Computed values

cubic InAs (space group F-43m), glide on (111) with slip vector 1/6[11-2], glide set, p-type, free carriers 2×10²⁰ /cm³ by PBEsol on r2SCAN geometries (remark: not checked against measurements) → unstable stacking fault energy γ_usf with relaxation only normal to the slip plane 979 mJ/m², generalised stacking fault energy at complete slip, with relaxation restricted to the normal direction 30.8 mJ/m²
cubic GaP (space group F-43m), glide on (111) with slip vector 1/2[1-10], shuffle plane, 3% compression along the slip-plane normal, work done against that constant stress included by DFT (r2SCAN) (remark: not checked against measurements) → γus (normal and lateral relaxation) 1442 mJ/m², normalised shear displacement at the peak of the γ-line, relaxed laterally and along the normal 0.5
cubic BeTe (space group F-43m), glide on (111) with slip vector 1/6[11-2], glide set, on the plane adjacent to a pre-existing intrinsic stacking fault, as in twinning by LDA on r2SCAN geometries (remark: not checked against measurements) → γ_usf above the defect-free crystal, relaxed only along the plane normal 969 mJ/m², GSFE at full slip relative to the perfect crystal, out-of-plane relaxation only 11.2 mJ/m²
hexagonal InN (space group P63mc), glide on (0001) with slip vector 1/3[2-1-10], shuffle set by LDA on r2SCAN geometries (remark: not checked against measurements) → γus (normal and lateral relaxation) 1429 mJ/m²
cubic Ru (space group Fm-3m), glide on (111) with slip vector 1/2[1-10] by DFT (r2SCAN) (remark: not checked against measurements; the true top may lie between two points) → γus (normal and lateral relaxation) 545 mJ/m², normalised shear displacement at the peak of the γ-line, relaxed laterally and along the normal 0.77
hexagonal CdS (space group P63mc), glide on (10-10) with slip vector 1/3[-12-10], interplanar spacing at the slip plane 2.36 Å, 2% biaxial compressive strain in the slip plane by PBEsol on r2SCAN geometries (remark: not checked against measurements) → unstable stacking fault energy γ_usf with relaxation only normal to the slip plane 467 mJ/m²
hexagonal Ti2AlC (space group P63/mmc), glide on (0001) with slip vector 1/3[11-20], glide plane in the 2.28 Å interlayer gap by LDA on r2SCAN geometries (remark: not checked against measurements) → unstable stacking fault energy γ_usf with relaxation only normal to the slip plane 1473 mJ/m²
MoSi2 (space group I4/mmm), slip by 1/2[1-11] on (110), between atomic planes 2.20 Å apart, under 3% compressive strain along the plane's normal, counting the work against that constant stress by LDA on r2SCAN geometries (remark: not checked against measurements) → unstable stacking fault energy γ_usf with relaxation only normal to the slip plane 2639 mJ/m²
cubic Ta (space group Im-3m), glide on (110) with slip vector 1/2[1-11], 2% biaxial tensile strain in the plane by DFT (r2SCAN) (remark: not checked against measurements) → unstable stacking fault energy γ_usf with relaxation only normal to the slip plane 789 mJ/m², fractional slip displacement at the energy maximum, relaxed only along the plane normal 0.5, peak restoring shear stress from the GSFE curve, normal-only relaxation 8.58 GPa
cubic NiGa (space group Pm-3m), [001](110) slip by LDA on r2SCAN geometries (remark: not checked against measurements) → unstable stacking fault energy γ_usf with relaxation only normal to the slip plane 749 mJ/m²
cubic Ge (space group Fd-3m), glide on (111) with slip vector 1/2[1-10], shuffle set, normal strain of +3% (positive = tensile), energies as enthalpies at that constant normal stress by LDA on r2SCAN geometries (remark: not checked against measurements) → unstable stacking fault energy γ_usf with relaxation only normal to the slip plane 1171 mJ/m²
cubic GaAs (space group F-43m), glide on (111) with slip vector 1/2[1-10], shuffle plane, p-type with a carrier density of 2×10²⁰ cm⁻³ by LDA on r2SCAN geometries (remark: not checked against measurements) → unstable stacking fault energy γ_usf with relaxation only normal to the slip plane 1201 mJ/m²